Simulation summary

crystal; symmetry; system; theory; result; measured
InAl5N4As2; R3; -; HSE12; computed minimum direct energy gap 2.675 eV; -
CaCd2Ga2N4; Cm; on the lattice of CaMg2Ga2N4; GW (G₀W₀@r2SCAN); computed minimum direct energy gap 1.541 eV; -
tetragonal Sc2GaN3; I4/mmm; pressure: 3 GPa; HSE06; computed minimum direct energy gap 1.552 eV; -
orthorhombic Cd2HgS3; Cmc21; -; HSE06; computed minimum direct energy gap 1.620 eV; -
InP; -; -; DD-RSH-CAM; computed minimum direct energy gap 1.191 eV; band gap 1.35 eV (sphalerite, at Γ)
hexagonal ordered LiBeP0.5As0.5; P-6m2; -; HSE06; computed minimum direct energy gap 2.440 eV; -
orthorhombic PF3; Ama2; pressure: 2 GPa; PBEsol+D3(BJ); computed minimum direct energy gap 5.467 eV; -
trigonal InGa2Al3Sb6; P3m1; -1% equibiaxial strain in (11-20); r2SCAN50; computed minimum direct energy gap 2.811 eV; -
trigonal Ba3HfSn2O9; P-3m1; -; PBEsol; computed minimum direct energy gap 2.904 eV; -
RbAu3Si; R3m; +1.5% biaxial strain in the (11-20) plane; HISS; "computed minimum direct energy gap 0.266 eV; energy relative to the unstrained structure 3.049 meV atom⁻¹; average in-plane normal stress (+ tensile, − compressive) 1.384 GPa"; -
CuAu-ordered Ga0.5Al0.5As; P-4m2; -; B1WC; computed minimum direct energy gap 1.909 eV; -
AlB2N2P; I-4m2; +3% uniaxial strain along [110], other dimensions held; HLE16; computed minimum direct energy gap 1.803 eV; -